N12 run on SnW2Ta in Ama2 finished: formation energy = 0.07 eV per atom
rVV10 run on Fe8Nb3Ta in R3m, in the ferromagnetic phase (remark: doubtful) finished: formation energy = -0.18 eV per atom